| Compound | System | Theory | Remark | Result |
|---|---|---|---|---|
| bare NiSi(010), in the setting Pnma, whose b is the shortest axis | C atom (bonded to 3 H and C; one of 2 alike) of intact adsorbed acetone, coverage 0.89 per nm² | PBEsol ΔSCF on r2SCAN+rVV10 geometries | its lab check passed, but had no case like this; the thin slab distorts; the surface is metastable, as it has a lower form | BE(C 1s) relative to the Fermi edge with single-line experimental calibration 284.22 eV |
| O vacancy near the interface of monoclinic ZrO2(001) on amorphous SiO2 | 0.6 Å into the amorphous SiO2 from interface 1, at a site bonded to 1 Si + 1 Zr | TASK | one site in one model; shallow levels aren't counted | lowest-energy charge state with the Fermi level at the valence-band maximum of monoclinic ZrO2 2 e; lowest-formation-energy charge state for E_F at the conduction band edge of m-ZrO2 -1 e |
| V_O near the Al2O3/Al0.25Ga0.75N(0001) interface | 3.6 Å into the amorphous Al2O3 from interface 1, the Ga face, (0001), of Al0.25Ga0.75N against Al2O3, at a site bonded to 3 Al, Fermi level at the VBM of Al0.25Ga0.75N, against O2 molecules | HISS | one site in one model; not checked against measurements | formation energy, charge state 0 6.74 eV |
| (101) face of α-cristobalite (SiO2) bearing 4.9 NH2 per square nanometre | reaction N-H* + SiH3(NiPr2) → N-SiH3* + HNiPr2 (first ligand exchange), 1.63 nm² cell | r2SCAN+rVV10 | the surface is metastable, as it has a lower form | E_HOMO (slab, vs. vacuum, after reaction, any gas product removed) -6.15 eV; E_LUMO − E_vac of the slab after reaction, with any gaseous byproduct removed -0.67 eV; change in slab dipole per cell along the outward normal from before to after the step, once any volatile product has left -0.23 e Å |
| amorphous AlOF model | reaction Al(OCH3)2* + F* → Al vacancy + AlF(OCH3)2(g) at a top Al atom (originally bonded to 4 F and 2 O), in a rebuilt form of the surface, 1.39 nm² cell | rev-vdW-DF2//r2SCAN+rVV10 | not checked against measurements; one site of one small amorphous model | ΔE_des of the etch product 5.61 eV |
| Mo at the Σ9 symmetric tilt GB in fcc Cu with boundary plane (221) and tilt axis [1-10] | substituting for Cu, 1.3 solute atoms per nm² | DFT-PBEsol | the functionals differ on the solute's moment | molybdenum solute magnetic moment 0.00 μB |
| zinc blende boron arsenide | Zn interstitial, charge +2, no free-carrier scattering, 1e20 defects/cm³ | PBEsol (partly with r2SCAN force constants) + T-matrix and Boltzmann transport | the same calculation in r2SCAN missed its lab check on dopants that give free carriers | lattice contribution to the thermal conductivity at 200 K 185 W m-1 K-1; lattice contribution to the thermal conductivity at 400 K 106 W m-1 K-1; lattice contribution to the thermal conductivity at 600 K 82.5 W m-1 K-1 |
| ferroelectric o-phase (Pca21) Hf0.5Zr0.5O2 (001) layer between two grounded V (110) contacts | 8 cation planes thick, ordered alloy, bcc V strained to fit the film, abrupt single-domain model, polarization counted from cubic fluorite | RPBE on r2SCAN+rVV10 geometries | the same calculation in HSE06 missed its lab check | E_C − E_F at the interface that the polarisation points away from 0.94 eV; conduction-band offset from the electrode Fermi level (P toward the interface) 0.50 eV; φ_Bp at the interface where P points from the electrode into the film 3.21 eV; φ_Bp at the interface where P points from the film into the electrode 3.66 eV |